## SrPuGe (P4/nmm, No. 129)
r2SCAN meta-GGA results
avg. Bader vol. (Sr): 22.3 Å³
avg. Bader vol. (Pu): 26.5 Å³
avg. Bader vol. (Ge): 39.4 Å³

## K4RuH6 (R-3c, No. 167)
r2SCAN meta-GGA results
avg. Bader vol. (K): 23.6 Å³
avg. Bader vol. (Ru): 18.4 Å³
avg. Bader vol. (H): 12.8 Å³

## YMg5Pt (Cmcm)
r2SCAN meta-GGA results
avg. Bader vol. (Y): 18.4 Å³
avg. Bader vol. (Mg): 17.2 Å³
avg. Bader vol. (Pt): 49.3 Å³

## Ca2Zn6In (P-3m1, No. 164)
r2SCAN meta-GGA results
avg. Bader vol. (Ca): 14.6 Å³
avg. Bader vol. (Zn): 19.5 Å³
avg. Bader vol. (In): 28.4 Å³